Within perturbation theory (r²SCAN), trigonal La2GeCl2 (P-3m1, No. 164) is found to have an optical dielectric constant (AMSET input) of 9.8.

hexagonal ordered InSe0.75S0.25 (P6_3mc, No. 186) was studied in perturbation theory (r²SCAN), where its optical dielectric constant (AMSET input) equals 6.9.

tetragonal Rb2HgSnSe4 (I-42m, No. 121) was studied in perturbation theory (r²SCAN), where its optical dielectric constant (AMSET input) equals 5.6.

tetragonal Ag2InAlSe4 (I-4, No. 82) was studied in perturbation theory (r²SCAN), where its optical dielectric constant (AMSET input) equals 7.0.

Within perturbation theory (r²SCAN), rhombohedral KZn4P3 (R-3m, No. 166) is found to have an optical dielectric constant (AMSET input) of 9.1.

orthorhombic ordered ZnTe0.25S0.75 (Pmn2_1, No. 31) (temperature: 600, bands: hse06, carriers: holes, doping: 19) was studied in perturbation theory (r²SCAN), where its optical dielectric constant (AMSET input) equals 6.0.

Within perturbation theory (r²SCAN), Zn2GeTe4 (I-42m) is found to have an optical dielectric constant (AMSET input) of 9.5.

Within perturbation theory (r²SCAN), orthorhombic CaYO(BO3) (Pnma, No. 62) is found to have an optical dielectric constant (AMSET input) of 3.1.

monoclinic W2SbAs3O12 (Pm, No. 6) (temperature: 900, bands: hse06, carriers: electrons, doping: 19) was studied in perturbation theory (r²SCAN), where its optical dielectric constant (AMSET input) equals 4.7.

Within perturbation theory (r²SCAN), tetragonal Sr4Bi2O (I4mm, No. 107) is found to have an optical dielectric constant (AMSET input) of 8.1.

Within perturbation theory (r²SCAN), tetragonal Ag2MgSiTe4 (I-4, No. 82) is found to have an optical dielectric constant (AMSET input) of 7.9.

tetragonal MgZnSi2Sb4 (I-4, No. 82) was studied in perturbation theory (r²SCAN), where its optical dielectric constant (AMSET input) equals 12.9.

Within perturbation theory (r²SCAN), triclinic GaS2 (P-1, No. 2) (temperature: 900, bands: hse06, carriers: electrons, doping: 19) is found to have an optical dielectric constant (AMSET input) of 4.9.

Ga2GeS (I-42d) (temperature: 900, bands: hse06, carriers: electrons, doping: 19) was studied in perturbation theory (r²SCAN), where its optical dielectric constant (AMSET input) equals 11.1.

triclinic bismuth(III) azide (P-1, No. 2) was studied in perturbation theory (r²SCAN), where its optical dielectric constant (AMSET input) equals 4.2.

tetragonal AgCd2GaTe4 (I-42m, No. 121) was studied in perturbation theory (r²SCAN), where its optical dielectric constant (AMSET input) equals 8.5.